Computed values

We ran r²SCAN with independent particles and HSE06's gap, at long wavelengths on TaW12ReS28 (#6) and found that its Δn(ω→0) in the IPA is 0.639 and its long-wavelength refractive index (IPA) is 3.28.